Compound; Symmetry; Case; Method; E − E_ref (PBEsol, ref: lower-energy structure in the trial report) [meV/atom]
MnNaF4; C2/m; compare: structure; PBEsol against the same structure; 19
InKO2; I-42d; compare: structure; PBEsol against the same structure; 99
IrTaSi; F-43m; compare: structure; PBEsol against the same structure; 131
CaBe2N2; P-3m1; compare: structure; PBEsol against the same structure; 45
Bi2O3; Iba2; compare: structure; PBEsol against the same structure; 33
Ca(BH4)2; P3121; compare: structure; PBEsol against the same structure; 18
Ni2KP2; I4/mmm; compare: structure; PBEsol against the same structure; 42
Fe2P-type HfO2; -; compare: structure; PBEsol against the same structure; 120